First-principles data

When the band of the rock of CH3 bonded to C (the higher in wavenumber of 2 such; 2 modes per cell) at the reacting site after the step N-H* + Hf(MeCp)2Me(OMe) → N-Hf(MeCp)2(OMe)* + CH4 on β-Si3N4(0001) functionalized with NH2 at 6.0/nm² and NH at 6.0/nm² (A_cell = 1.5 nm²) is calculated with rev-vdW-DF2 (remark: not checked against measurements; the product may have lower forms), the infrared intensity (per cell, field normal to the surface) is 3.1 km/mol.
We ran r²SCAN+rVV10 on the band of the rock of CH3 bonded to C (mixed with the skeletal bend at C bonded to three C and N; the 4th highest in wavenumber of 4 such; one mode per cell) at the reacting site after the step O-H* + Mo(NtBu)2(NMe2)2 → O-Mo(NtBu)2(NMe2)* + HNMe2 on α-cristobalite SiO2(101) with 4.9 single silanols per nm² (1.6 nm² cell) (remark: not checked against measurements; the product may have lower forms; less sure, as it couples to atoms that were held) and found that its infrared intensity (per cell, field normal to the surface) is 0.9 km/mol.
We ran r²SCAN+rVV10 on the band of the Si-H stretch of SiH bonded to Ge and two Si (one mode per cell) at the reacting site after the step SiH4(g) → SiH3* + H* (at the two atoms of one dimer (bare Si and bare Ge)) on otherwise H-covered Si(001)-2×1 (2.4 nm² cell) (remark: not checked against measurements; this method's intensities are noisy on Si and Ge, and weak ones by twofold or more; the product may have lower forms) and found that its infrared intensity (per cell, field normal to the surface) is 14 km/mol.